[r2SCAN] La₀.₅Mg₀.₅CoGe (space group P4/nmm), randomly mixed alloy: average magnitude of the local Co spin moment (atomic spheres) = 1.09 μ_B
[r2SCAN] Sc₀.₇₅Gd₁.₂₅O₃ (space group Ia3̄), randomly mixed alloy: average magnitude of the local Gd spin moment (atomic spheres) = 6.83 μ_B
[r2SCAN] Zn₀.₇₅Mn₀.₂₅Se (space group F4̄3m), randomly mixed alloy: average magnitude of the local Mn spin moment (atomic spheres) = 4.26 μ_B
[r2SCAN] Al0.867Mn0.133As (space group F-43m), random alloy: average magnitude of the local Mn spin moment (atomic spheres) = 3.90 μ_B
[r2SCAN] Co0.5Fe1.5B (space group I4/mcm), random alloy: average magnitude of the local Fe spin moment (atomic spheres) = 2.45 μ_B, average magnitude of the local Co spin moment (atomic spheres) = 1.50 μ_B, average magnitude of the local B spin moment (atomic spheres) = 0.14 μ_B
[r2SCAN] In₀.₈₇₅Mo₀.₁₂₅N (space group P6₃mc), randomly mixed alloy: average magnitude of the local Mo spin moment (atomic spheres) = 1.05 μ_B
[r2SCAN+U] GdTi0.25Cr0.75O3 (space group Pnma), random alloy: average magnitude of the local Gd spin moment (atomic spheres) = 6.85 μ_B, average magnitude of the local Cr spin moment (atomic spheres) = 2.38 μ_B, average magnitude of the local Ti spin moment (atomic spheres) = 0.63 μ_B
[r2SCAN+U] Ni₀.₂₅Ca₀.₇₅Nb₂O₆ (space group Pbcn), randomly mixed alloy: average magnitude of the local Ni spin moment (atomic spheres) = 1.72 μ_B
[r2SCAN+U] Ni₀.₅Zn₁.₅P₂O₇ (space group C2/m), randomly mixed alloy: average magnitude of the local Ni spin moment (atomic spheres) = 1.71 μ_B
[r2SCAN+rVV10] B0.967Mn0.033N (space group P63/mmc), random alloy (remark: The cell didn't keep the structure that is given, since its atoms moved up to 1.1 Å from their sites, so its values are those of a distorted form): average magnitude of the local Mn spin moment (atomic spheres) = 2.94 μ_B
[r2SCAN] Mn₀.₇₅Co₀.₂₅Pt₃ (space group Pm3̄m), randomly mixed alloy: average magnitude of the local Mn spin moment (atomic spheres) = 4.07 μ_B, average magnitude of the local Co spin moment (atomic spheres) = 2.34 μ_B, average magnitude of the local Pt spin moment (atomic spheres) = 0.25 μ_B
[r2SCAN+rVV10] Pb₀.₉₃₈Ni₀.₀₆₂S (space group Fm3̄m), randomly mixed alloy: average magnitude of the local Ni spin moment (atomic spheres) = 1.43 μ_B
[r2SCAN] MnIr₀.₇₅Ga₀.₂₅ (space group P4/mmm), randomly mixed alloy: average magnitude of the local Mn spin moment (atomic spheres) = 3.61 μ_B
[r2SCAN] Gd₀.₂₅Y₀.₇₅VO₄ (space group I4₁/amd), randomly mixed alloy: average magnitude of the local Gd spin moment (atomic spheres) = 6.87 μ_B
[r2SCAN+U] ZnCrFeO₄ (space group Fd3̄m), randomly mixed alloy: average magnitude of the local Cr spin moment (atomic spheres) = 2.45 μ_B, average magnitude of the local Fe spin moment (atomic spheres) = 4.01 μ_B, average magnitude of the local O spin moment (atomic spheres) = 0.10 μ_B
[r2SCAN+U] NiMgGeO₄ (space group Fd3̄m), randomly mixed alloy: average magnitude of the local Ni spin moment (atomic spheres) = 1.69 μ_B